DFT results

When Cr3B4 (space group Immm) is calculated with DFT (LDA), the calculated energy gap is 0.00 eV. In the lab, it shows a band gap of 0 eV (metallic, no gap).